DFT results

crystal & symmetry & system & functional & result \\
\hline
Be2Si2As3P & C2 & - & HSE & calculated band-gap energy 1.6 eV \\
Sr₂LaV₂O₇ & I4/mmm & (001) surface plane & r²SCAN & surface energy γ 0.8 J m⁻² \\
Co₂Al₉ & P2₁/c & - & time-dependent r2SCAN & main EELS peak energy (TDDFT) 16.9 eV \\
CaRuO₄ & Pbcn & - & r²SCAN & modulus of elasticity in shear 22 GPa; Young's modulus E 61 GPa \\
NaLa₂Ga₃GeAs₄O₂ & P2₁/m & temperature: 300 & r²SCAN & r2SCAN Boltzmann-transport lattice thermal conductivity κl along the best-conducting direction at 300 K 5.78 W/m·K; direction-averaged phonon thermal conductivity of the isotopically pure crystal at 300 K from the Boltzmann transport equation with r2SCAN 4.12 W/m·K; four-phonon scattering fraction for heat-carrying modes at 300 K from the Boltzmann transport equation with r2SCAN 9.2 %; Λ at κ_cum/κL = 0.5 (r2SCAN phonon BTE, 300 K) 21.6 nm; lattice thermal conductivity along the a axis at 300 K from the Boltzmann transport equation with r2SCAN 5.17 W/m·K; κL along b at 300 K (r2SCAN, phonon BTE) 5.78 W/m·K \\
Ca₃SnTe₄ & P4/mmm & - & r2SCAN+rVV10 & mean atomic volume 32 Å3/atom \\
ordered In₀.₈Ga₀.₂ & I4/m & - & r2SCAN+rVV10 & spin polarization P of the electric current (P < 0 for minority spin) 0.00 %; Fermi velocity (RMS average) 15.11 10⁵ m/s; minimum plasma energy ħω_p over all directions 9.74 eV; ρ0λ 8.0 10⁻¹⁶ Ω m²; product of bulk resistivity and mean free path along the most favourable axis 8.0 10⁻¹⁶ Ω m²; ρλ along the worst axis 8.1 10⁻¹⁶ Ω m² \\
ordered MgHf₀.₅Zr₁.₅N₃ & C2/m & - & r2SCAN, for the best-conducting or the mean polarisation & first plasmon energy Ep (best-conducting or mean polarisation) 1.90 eV \\
CsSrAsSe₄ & P2₁2₁2₁ & - & r2SCAN+rVV10 & mean atomic volume 33 Å3/atom \\
MgHg4S5 & I-4m2 & - & r2SCAN+rVV10 & lowest zone-center optical phonon frequency 15 cm^-1; frequency of the highest optical mode at the Γ point (LO–TO splitting included) 368 cm^-1; average polar-mode frequency ⟨ω⟩ 118 cm^-1 \\
ZnBeO₂ & P4₁2₁2 & - & HSE & calculated minimum direct band gap 4.62 eV \\
ScTiPd₆ & Fm3̄m & (331) surface plane & r²SCAN & surface energy γ 2.0 J m⁻² \\
α-germanium(II) telluride & R3m & temperature: 600, bands: hse06, carriers: electrons, doping: 19 & phonons at Γ and the response to a field (r2SCAN+rVV10) & static dielectric constant εs (AMSET input) 81.4; effective polar optical phonon energy 20 meV \\
ordered Mg₀.₅Cd₀.₃₇₅Zn₀.₁₂₅Te & P4̄ & - & r2SCAN+rVV10 & volumetric mass density 4.76 g/cm^3; formation energy with respect to competing phases 8 meV/atom; crystal binding energy relative to isolated atoms 2.83 eV atom⁻¹ \\
HgSe₂ & P3₁21 & - & HSE & calculated minimum direct band gap 1.71 eV \\
Sn₄Bi₃ & I4̄3d & (110) surface plane & r2SCAN+rVV10 & surface energy γ 0.5 J m⁻² \\